First-principles data

Co$_{3}$Ru$_{2}$Si$_{10}$ (space group R$\bar{3}$m, no. 166), at 2.5 GPa
functional: LAK
DOS within ~0.4 eV of E$_{F}$: 0.358 states/eV per atom

FeTe (space group Fm$\bar{3}$m, no. 225), in the unit cell of GaTe
functional: PBEsol+DMFT
largest screened d-shell local moment in the paramagnetic phase: 2.997 Bohr magnetons
largest instantaneous d-electron local moment: 3.074 Bohr magnetons